Computed values

When BSbO₄(110) (space group I4₁/amd, tetragonal) (4.4-Å-thick slab) is calculated with DFT-LDA (remark: doubtful: it includes the strain energy of another functional's geometry), the surface energy σ is 1.56 J m-2. When arsenic incorporated on the tellurium sublattice (As_{Te}) (site 2 of 3) in PtSTe (space group Cm, monoclinic) (1/12 substitution) is calculated with GGA-PBEsol, the a is 10.29 angstrom, the unit cell dimension b is 7.576 angstrom, the c-axis length is 8.275 angstrom, the mean dopant–neighbour distance over the 3 closest atoms is 2.501 angstrom and the change in average atomic volume is -1.330 %. We ran WC on Mg₃As₂P₄ (space group P4̄3m, cubic) and found that its mean atomic volume is 22.7 A^3/atom. When Co3Ni2Si10 (space group C2/m) is calculated with DFT-LDA, the average DOS within approximately ±0.4 eV of the Fermi level is 0.232 states/eV per atom. We ran revPBE on Sc2InGaAl4O12 (space group P1) and found that its electron effective mass is 0.39 m_0. When Ge3SiO8 (space group C2) is calculated with r²SCAN, the mean atomic volume is 14.5 A^3/atom. Experiment gives bulk NiB (Cmcm) a band gap of 0 eV (metallic, no gap). We ran GGA-PBE on NiB(001) (space group Cmcm, orthorhombic) (7.5-Å-thick slab) and found that its calculated band-gap energy is 0.00 eV. We ran HSEsol on Cd₂Hg₃Se₂Te₃(010) (space group Cm, monoclinic) (6.9-Å-thick slab) and found that its calculated minimum direct band gap is 1.663 eV. When aluminum incorporated on the silicon sublattice (Al_{Si}) in 3C-SiC (space group F4̄3m, cubic) (1/16 substitution) is calculated with GGA-PBEsol, the energy of substitution is 1.80 eV. When ordered Hf₀.₅Zr₀.₅O₂(110) (space group I4₁/a, tetragonal) (5.4-Å-thick slab) is calculated with GGA-PBEsol, the ionization potential (IP) is 5.31 eV. We ran r²SCAN+D3(BJ) on ZrSnS₃Se (space group P3m1, trigonal) and found that its a is 3.705 angstrom and its c-axis length is 11.93 angstrom. When the (110) surface of VFeSb (space group F-43m) (6.1 Å film) is calculated with DFT-LDA, the work function is 4.61 eV. When a 2D form of Ga₃P₃H₂ (space group R3m, rhombohedral) (1 layer thick) is calculated with DFT-LDA, the cleavage energy Ecl is 0.29 J m-2. When Zr₂Si (space group I4/mcm, tetragonal) is calculated with GGA-PBEsol, the average DOS within approximately ±0.4 eV of the Fermi level is 0.567 states/eV per atom. When a 2D form of o-SiP₂ (space group Pbam, orthorhombic) (2 ML) is calculated with r²SCAN+D3(BJ), the average nearest-neighbour interatomic distance is 2.240 angstrom, the thickness excluding van der Waals radii is 12.82 angstrom and the average layer spacing d_avg is 7.207 angstrom. When neutral interstitial lead (Pbᵢ) in Pb₆SnSe₇ (space group I4/mmm, tetragonal) (28-site supercell, all Δμ = 0 relative to the elemental phases) is calculated with GGA-PBE (remark: doubtful), the defect formation energy is 2.30 eV. We ran MACE-MPA-0 (machine-learned potential) on Zr₆FeTeS (space group P6̄, hexagonal) and found that its mean atomic volume is 19.9 A^3/atom. We ran r²SCAN+rVV10+SOC on InI(010) (space group Cmcm, orthorhombic) (18.7-Å-thick slab) and found that its surface energy σ is 0.21 J m-2. When NiZnS4 (space group P21/c) is calculated with WC, the calculated band-gap energy is 0.00 eV. We ran mBJ on CaCdC₂O₆ (space group P2₁/c, monoclinic) (remark: doubtful) and found that its electron effective mass is 2.03 m_0. When arsenic incorporated on the germanium sublattice (As_{Ge}) in YAl₂Ge₂ (space group P3̄m1, trigonal) (1/12 substitution) is calculated with PET-MAD-S 1.6 (machine-learned potential), the energy of substitution is -0.21 eV. When ZrLi (space group P4/nmm, tetragonal) is calculated with GGA-PBE, the mean atomic volume is 21.7 A^3/atom. When ordered Hf₀.₅Ti₀.₅Si₂(001) (space group C2/m, monoclinic) (19.2-Å-thick slab) is calculated with GGA-PBEsol, the calculated band-gap energy is 0.00 eV. We ran DFT-LDA on cadmium incorporated on the indium sublattice (Cd_{In}) (next to 1 In and 3 Te) in In₃GaTe₂Se₂ (space group P3m1, trigonal) (1/12 substitution) (remark: doubtful: it includes the strain energy of another functional's geometry) and found that its energy of substitution is 0.63 eV.